Calculated properties

GaAl3N4 in Cm by r2SCAN => stiffness coefficient c11 373 GPa, stiffness coefficient c12 111 GPa, stiffness coefficient c13 125 GPa, stiffness coefficient c22 397 GPa, stiffness coefficient c23 128 GPa, stiffness coefficient c33 374 GPa
cubic CaPd3Ti4O12 in Im-3 by r2SCAN (remark: has imaginary modes) => high-frequency dielectric constant 8.99, optical refractive index 3.00, refractive index anisotropy (Δn) 0.000, reflectance R (hν < Eg) 0.250, αe 36.5 Å³ per formula unit, highest polar LO phonon frequency 646 1/cm
cubic Co5FeS8 in F-43m by r2SCAN+U and HSE06 (remark: signs depend on the cell's orientation) => piezoelectric charge constant (d14) 3.6 pC/N
orthorhombic RbNaMgP2O7 in Cmc21 by r2SCAN (remark: signs depend on the cell's orientation) => frequency-doubling coefficient d31 0.56 pm/V, frequency-doubling coefficient d33 -0.45 pm/V, frequency-doubling coefficient d32 -0.20 pm/V
monoclinic SrCaS6 in C2, holes by HSE06 + spin-orbit coupling => Seebeck coefficient at room temperature and a carrier concentration of 1e+18 cm⁻³ 460 μV/K, Seebeck coefficient at room temperature and a carrier concentration of 1e+19 cm⁻³ 266 μV/K, Seebeck coefficient at room temperature and a carrier concentration of 1e+20 cm⁻³ 101 μV/K, Seebeck coefficient at room temperature and a carrier concentration of 1e+21 cm⁻³ 26 μV/K
AgCoPdO4 in Imma by r2SCAN+U (remark: without LO-TO splitting) => highest Γ-point phonon frequency 648 1/cm
hexagonal Ba2CuZn2P3 in P63/mmc by r2SCAN (remark: without LO-TO splitting) => highest Γ-point phonon frequency 302 1/cm
C6H12K2MnN8O16 in P-1 by r2SCAN+U+rVV10 and HSE06 => highest polar LO phonon frequency 3749 1/cm
monoclinic RbMnF4·H2O in C2/c by r2SCAN+U => rms displacement of O along the a axis at 298 K 0.139 angstrom, square root of the b-axis mean-square displacement of O at 298 K 0.177 angstrom, rms displacement of O along c at 298 K 0.150 angstrom, rms displacement of H along the a axis at 298 K 0.184 angstrom, square root of the b-axis mean-square displacement of H at 298 K 0.222 angstrom, rms displacement of H along c at 298 K 0.197 angstrom
orthorhombic Rb2PtAs2 in Cmcm by r2SCAN and r2SCAN+rVV10 => static dielectric constant ε0 11
tetragonal Ba2Ca2BiAsO in I4mm, electrons by HSE06 + spin-orbit coupling => Seebeck coefficient at room temperature and a carrier concentration of 1e+18 cm⁻³ -317 μV/K, Seebeck coefficient at room temperature and a carrier concentration of 1e+19 cm⁻³ -142 μV/K, Seebeck coefficient at room temperature and a carrier concentration of 1e+20 cm⁻³ -45 μV/K
tetragonal AgMg2GaS4 in I-42m, electrons by r2SCAN + spin-orbit coupling => Seebeck coefficient at 600 K and a carrier concentration of 1e+18 cm⁻³ -405 μV/K, Seebeck coefficient at 600 K and a carrier concentration of 1e+19 cm⁻³ -215 μV/K, Seebeck coefficient at 600 K and a carrier concentration of 1e+20 cm⁻³ -72 μV/K
cubic Na8SnP4 in Fd-3m by r2SCAN => average phonon frequency of the Na atoms 149 1/cm, average phonon frequency of the Sn atoms 136 1/cm, average phonon frequency of the P atoms 202 1/cm
orthorhombic Ba2SnSb2 in Cmc21 by r2SCAN+rVV10 and r2SCAN (remark: signs depend on the cell's orientation) => e15 -0.27 C m⁻², e24 -0.28 C m⁻², e31 -0.24 C m⁻², e32 -0.08 C m⁻², e33 0.28 C m⁻²
monoclinic HZO (HfZrO4) in P21, electrons by HSE06 + spin-orbit coupling => Seebeck coefficient at room temperature and a carrier concentration of 1e+18 cm⁻³ -708 μV/K, Seebeck coefficient at room temperature and a carrier concentration of 1e+19 cm⁻³ -510 μV/K, Seebeck coefficient at room temperature and a carrier concentration of 1e+20 cm⁻³ -318 μV/K, Seebeck coefficient at room temperature and a carrier concentration of 1e+21 cm⁻³ -147 μV/K
zircon-type terbium arsenate by r2SCAN => root-mean-square displacement of Tb along one axis at 298 K 0.065 angstrom, root-mean-square displacement of As along one axis at 298 K 0.063 angstrom, root-mean-square displacement of O along one axis at 298 K 0.091 angstrom
hexagonal Na2Ta2(P2O7)3 in P63/m by r2SCAN => frequency of the strongest IR mode 949 1/cm, maximum IR mode intensity 13841 km/mol, total infrared intensity 34105 km/mol, highest polar LO phonon frequency 1319 1/cm
CaCd2 in P63/mmc by r2SCAN => electron-phonon resistivity at 300 K 19 micro-ohm cm
monoclinic tricalcium tungstate (Ca3WO6) in P21/c, holes by r2SCAN + spin-orbit coupling (remark: The holes are so heavy that they may hop rather than move in bands, which the calculation assumes) => Seebeck coefficient at room temperature and a carrier concentration of 1e+18 cm⁻³ 780 μV/K, Seebeck coefficient at room temperature and a carrier concentration of 1e+19 cm⁻³ 581 μV/K, Seebeck coefficient at room temperature and a carrier concentration of 1e+20 cm⁻³ 384 μV/K, Seebeck coefficient at room temperature and a carrier concentration of 1e+21 cm⁻³ 191 μV/K
beta-tellurium dioxide, temp. 600 K by r2SCAN+rVV10 => median mean free path of heat-carrying phonons 11 nm, median group velocity vg of the heat carriers 2.0 km/s, median τ of heat-carrying phonons 5.1 ps
triclinic Cu3NiF6 in P-1 by r2SCAN+U => formation energy per atom -1.6 eV atom⁻¹
tetragonal Ca2SeS in P4/mmm, temp. 300 K by r2SCAN => phonon frequency below which 50% of the heat is carried for a grain size of 100 nm 107 1/cm, phonon frequency below which 90% of the heat is carried for a grain size of 100 nm 188 1/cm
orthorhombic lanthanum monogermanide (LaGe) in Cmcm by r2SCAN => Tc (μ* = 0.10) 1.4 K, Tc (μ* = 0.16) 0.36 K
rhombohedral CuInAl4S8 in R3m by r2SCAN (remark: signs depend on the cell's orientation) => frequency-doubling coefficient d22 -7.53 pm/V, frequency-doubling coefficient d33 -5.40 pm/V, frequency-doubling coefficient d31 5.15 pm/V